Formula	System	Method	Remark	Areal density of contacts from the film's Zr to the electrode's Cu [per nm²]	Shortest length of contacts from the film's Zr to the electrode's Cu [Å]	Mean length of contacts from the film's Zr to the electrode's Cu [Å]
a shorted capacitor of polar (Pca21) Hf0.5Zr0.5O2 (111) between Cu(111) electrodes	6 cation planes thick, ordered alloy, fcc Cu strained to fit the film, abrupt single-domain model, polarization counted from cubic fluorite, at the interface that the polarization points toward	r2SCAN+rVV10	not checked against measurements; the electrode is strained by up to 5.7%	15.5	2.99	3.20